1. surface dissociation step CH$_{3}$CHCH* + * → CH$_{2}$CHCH* + H* on Co/Si-terminated CoSi$_{2}$(110): optB88-vdW//rev-vdW-DF2 (remark: not checked against measurements) surface reaction energy ΔE, each adsorbate in its own cell 0.11 eV
2. amorphous SiO$_{2}$ with 4.1×10¹⁴ OH/cm², reaction C3H9OSi* + H* → C3H10OSi at a full inhibitor layer of hexamethyldisilazane (bound by SiMe3(NHSiMe3) + H* → SiC3H9* + SiC3H11N; 2.8 per nm²), 1.45 nm² periodic slab model: rev-vdW-DF2//r2SCAN+rVV10 (remark: r2SCAN+rVV10 missed its lab check on layers' densities and losses; one patch of a glass that a learned potential made; the slab has a lower form) reaction energy before product desorption 1.33 eV, reaction energy after desorption of the gaseous product 1.95 eV, energy cost of desorbing the volatile by-product 0.62 eV
3. a-Si$_{3}$N$_{4}$ with 4.3 NH$_{2}$/nm² and 4.3 NH/nm², reaction [C2F3O2]* + Hf(NMe2)4 → NMe2* + [C2F3O2]Hf(NMe2)3 (Hf(NMe2)4 = tetrakis(dimethylamido)hafnium) at a full inhibitor layer of CF3COOH (bound by CF3COOH + NH2* → C2O2F3* + NH3; 3.4 per nm²), less one molecule per cell,, 1.16 nm² periodic slab model: r2SCAN+rVV10 (remark: not checked against measurements; its edge-sharing tetrahedra may be unusually reactive; one patch of a glass that a learned potential made; the slab has a lower form) ΔE$_{r}$ for forming the adsorbed products from the non-interacting reactants -1.43 eV, energy of the separated products relative to the separated reactants -0.84 eV
4. cyclo[CCH(O)CH$_{2}$CH$_{2}$CHCH]_ads → cyclo[CCH(O)CH$_{2}$CHCHCH]_ads + H_ads at the ruthenium (10$\bar{1}$1) surface: optB88-vdW//rev-vdW-DF2 (remark: not checked against measurements) surface reaction energy ΔE, each adsorbate in its own cell -0.39 eV
5. hydrogen transfer from adsorbed CHNH$_{2}$ to the Si-terminated HfSi(210) surface (b < c < a setting) to form adsorbed CNH$_{2}$: optB88-vdW//rev-vdW-DF2 (remark: not checked against measurements) surface reaction energy ΔE, each adsorbate in its own cell 0.44 eV
6. the reaction Ir(MeCp)(cod)* → Ir(cyclo[CCH2CH2CHCHCH2CH2CH])(MeCp)* + H* on Ir(211), cod: 1,5-cyclooctadiene: r2SCAN+rVV10//rev-vdW-DF2 (remark: this method puts whole depositions too far uphill) surface reaction energy ΔE, each adsorbate in its own cell -1.69 eV
7. the reaction CH3C(O)CHCHCHCH* → CH3C(O)CHCHCHC* + H* on Rh(211): rev-vdW-DF2 (remark: not checked against measurements) surface reaction energy ΔE, each adsorbate in its own cell -0.60 eV
8. MoOI$_{4}$(ads) → MoI$_{4}$(ads) + O(ads) on the Mo(321) surface: RPBE//rev-vdW-DF2 (remark: this method puts whole depositions too far uphill) surface reaction energy ΔE, each adsorbate in its own cell -0.37 eV
9. the reaction SiHI* → SiH* + I* on Ru/Si-terminated CsCl-type RuSi(110): RPBE//rev-vdW-DF2 (remark: not checked against measurements) surface reaction energy ΔE, each adsorbate in its own cell -0.02 eV
10. CHNH$_{2}$(a) → CHNH(a) + H(a) on the Si-terminated (10$\bar{1}$2) face of NbSi$_{2}$: rev-vdW-DF2 (remark: not checked against measurements; the surface itself rearranges) surface reaction energy ΔE, each adsorbate in its own cell -0.37 eV
11. surface dissociation step AlClI$_{2}$* + * → AlClI* + I* on Al/Ir-terminated IrAl(110): RPBE//rev-vdW-DF2 (remark: this method puts whole depositions too far uphill) surface reaction energy ΔE, each adsorbate in its own cell -0.04 eV
12. C$_{2}$H$_{2}$(a) → 2 CH(a) over the N/Ti-terminated TiN(100) facet: r2SCAN+rVV10//rev-vdW-DF2 (remark: not checked against measurements) surface reaction energy ΔE, each adsorbate in its own cell 0.97 eV